| Compound | Space group | Theory | Remark | Hole effective mass mh* harmonically averaged over directions [m₀] |
|---|---|---|---|---|
| GeSi2N4 | Cc | PBEsol+D3(BJ) | doubtful | 1.341 |
| CdZnS2 | P63mc | DFT-LDA | - | 0.380 |